Q: What does DFT (r2SCAN) give for PdGe [P63/mmc]?
A: The Pd 4d projected DOS at the Fermi level (states/eV per Pd atom) is 0.23, the Ge 4s projected DOS at the Fermi level (states/eV per Ge atom) is 0.078 and the Ge 4p projected DOS at the Fermi level (states/eV per Ge atom) is 0.44.

Q: What does r2SCAN+rVV10 give for Ba2Sr5Bi3P2 [I4/mmm]?
A: The Ba 5d projected DOS at the Fermi level (states/eV per Ba atom) is 0.14, the Sr 4d projected DOS at the Fermi level (states/eV per Sr atom) is 0.12, the Bi 6s projected DOS at the Fermi level (states/eV per Bi atom) is 0.003, the Bi 6p projected DOS at the Fermi level (states/eV per Bi atom) is 0.82 and the P 3p projected DOS at the Fermi level (states/eV per P atom) is 0.39.

Task: estimate the DFT (r2SCAN) result for Sc2MgN [Cmcm].
Answer: Sc 3d projected DOS at the Fermi level (states/eV per Sc atom) 0.97 and N 2p projected DOS at the Fermi level (states/eV per N atom) 0.041

Q: What does r2SCAN+rVV10 give for La2MgSb2 [P4/mbm]?
A: The La 5d projected DOS at the Fermi level (states/eV per La atom) is 0.19, the La 4f projected DOS at the Fermi level (states/eV per La atom) is 0.034, the Sb 5s projected DOS at the Fermi level (states/eV per Sb atom) is 0.002 and the Sb 5p projected DOS at the Fermi level (states/eV per Sb atom) is 0.069.